Calculated properties

Calculations on a Ga atom (bonded to 4 O; 2.41 Å from the defect) at interstitial H (charge +1; as a hydroxyl; nearest metals Ga at 2.3 Å, Ga at 2.4 Å, Zn at 2.6 Å, Zn at 2.6 Å and Ga at 2.9 Å) in amorphous InGaZnO4 (a-InGaZnO4) with LAK on r2SCAN geometries (remark: such values missed their lab check; a learned potential made the glass) yield a nuclear quadrupole coupling constant C_Q of ⁷¹Ga of 17.1 MHz.